Calculated properties

amorphous gallium-zinc oxide (5:1 Ga:Zn), O atom (bonded to 3 Ga at 1.81 to 2.16 Å), defect-free quenched configuration #4 / r2SCAN with semicore states (remark: such values missed their lab check; a learned potential made the glass) / ¹⁷O quadrupolar coupling constant C_Q 5.89 MHz
monolayer PbGeSe2 in the SnS structure, Ge and Se on top, Pb and Se at the bottom, optimized from a polar starting geometry / r²SCAN (remark: not checked against measurements) / VBM relative to the vacuum level above -5.272 eV / conduction band minimum relative to the top vacuum level -3.962 eV
amorphous In-Zn oxide (In:Zn = 2:1), O atom (neighbours In at 2.11 Å (which has 5 O), In at 2.15 Å (6 O), In at 2.26 Å (6 O); 2.81 Å from the defect) at an O vacancy with one H 2.5 Å away (charge -1; as H on metal; the missing O was bonded to 4 In; the metals nearest to the vacant site are In at 1.6 Å, In at 1.9 Å, In at 2.4 Å, In at 2.6 Å and Zn at 3.6 Å) / r2SCAN ΔSCF (remark: not checked against measurements; a learned potential made the glass; it may ionize in a larger cell; metals trap two of the electrons, and in HSE06 such forms are almost never as stable as charge +1; without the cell's charged background, about 0.2 eV higher per unit of positive charge) / O 1s core-level shift (CLS) from the mean O binding energy in the pristine film -0.75 eV
Si–O bond cleavage in SiF3-OSiH3 (a cluster model of SiO2) by F⁻ in aqueous solution, etchant 1 mol dm⁻³, 1 additional explicit solvent water, associative mechanism / DLPNO-CCSD(T)/CBS//B3LYP-D4 plus ωB97M-V/SMD solvation (remark: this method missed its lab check; with so few waters the separated reactants lie too high, so the etchant seems too reactive) / ΔG‡ of TS4 (Si–O bond scission) measured from the separated reactants at 25 °C -29.1 kJ/mol / relative Gibbs energy of the post-reaction complex (25 °C, separated reactants as zero) -63.9 kJ/mol
silicon carbide in F-43m, compressed along the [111] axis, cell otherwise free to relax / r²SCAN / transverse strain along [1-10] at 12% compressive strain 1.7 % / transverse strain along [1-10] at 14% compressive strain 2.1 % / transverse strain along [1-10] at 16% compressive strain 2.7 % / transverse strain along [1-10] at 18% compressive strain 3.3 % / transverse strain along [1-10] at 20% compressive strain 3.9 % / transverse strain along [1-10] at 22% compressive strain 4.6 %
zinc-blende SiGe, Pd_Si center, an ordered alloy, charge +1, spin 1/2, about C3v symmetry, nucleus: Pd with 4 Ge at 2.43 to 2.45 Å, part of the defect, 2.43 Å from the atom with the most spin / r2SCAN on HSE06 geometries (remark: transition-metal guests' couplings missed their lab check; sensitive to the k-mesh; rough, as it's sensitive to the k-mesh; the orbital term is left out, and may be large) / isotropic ¹⁰⁵Pd hyperfine coupling a 4.63 MHz / dipolar ¹⁰⁵Pd hyperfine coupling constant T (A∥ = A_iso + 2T) -20.4 MHz
SiClI adsorbed on Co/Si-terminated CoSi2(110) / optB88-vdW//rev-vdW-DF2 (remark: the same calculation in rev-vdW-DF2 missed its lab check) / ΔE_form (ref. HCl(g), SiH4(g), HI(g), H2(g)) -2.60 eV
polar orthorhombic (Pca21) HfO2 with Sr on 3.12% of the cation sites and compensating vacancies on 1.56% of the O sites, clamped to the polar phase's (001) plane at +2% biaxial strain, in its own lowest orientation, one quasi-random Hf31SrO63 cell / r²SCAN (remark: not checked against measurements) / shortest pseudocubic lattice parameter 4.987 Å / middle pseudocubic lattice parameter 5.136 Å / largest pseudocubic lattice parameter 5.364 Å
Ti at the Rh(111)/TaN(0001) coincidence interface with N-terminated WC-type TaN, preferred site, area per solute 1.00 nm², surface cell ratio 16:13, relative rotation 13.9°, residual TaN strain 1.5% / 1.5% / r²SCAN (remark: an idealized interface, with no sites tried inside the TaN) / distance between the titanium solute and its closest nitrogen neighbor 2.02 Å / distance between the titanium solute and its closest rhodium neighbor 2.62 Å / Bader charge of the titanium solute 1.71 e / volume of the Voronoi polyhedron around the Ti solute 12.3 Å³
diamond-cubic Si (Fd-3m) with 3.12% of its atoms replaced by Mn (1.5×10²¹ cm⁻³), neutral dopants in a periodic supercell, undoped r2SCAN lattice parameters, without SOC / HSE06 on r2SCAN geometries (remark: not checked against measurements; its carriers are neither clearly free nor bound; the valence band edge is ill-defined) / shift of the lowest majority-spin VBM-derived level upon doping -0.523 eV / spectral weight w of the lowest-lying sublevel of the majority-spin valence-band edge 47 % / dopant-induced shift ΔE of the second-lowest sublevel of the majority-spin valence-band edge 1.072 eV / majority-spin spectral weight carried by the second-lowest level arising from the splitting of the valence band maximum (VBM) 46 %
amorphous SiO2 with 4.1 OH per nm², C atom (in C6H16N2Zr; bonded to 3 H and C; one of 2 alike) of the adsorbed product of the step O-H* + O-Zr(NEtMe)3* → (O)2Zr(NEtMe)2* + HNEtMe (earlier: Zr(NEtMe)4 binds at O-H and loses NEtMe as HNEtMe), coverage 0.69 per nm² / PBEsol ΔSCF on r2SCAN+rVV10 geometries (remark: its lab check passed, but had no case like this; one small patch, and a learned potential made the glass; the surface is metastable, as it has a lower form; the product may have lower forms) / C 1s BE (vs. E_vac of the adsorbate-free surface, one-point calibration to experiment) 290.04 eV
zinc oxide, N_O–Cu_Zn complex, charge -1, C3v symmetry, local vibrational mode: the 2nd highest of 2, degenerate / r²SCAN (remark: may lie within the host's longitudinal optical band) / proportion of the vibrational mode's kinetic energy localised on the nitrogen of the defect 0.81 / fraction of the mode's kinetic energy on a Zn atom 1.92 Å from the defect's N atom 0.04 / fraction of the mode's kinetic energy on a Cu atom 1.88 Å from the defect's N atom 0.04 / angle between the c axis and the displacement of the defect N atom 38 degrees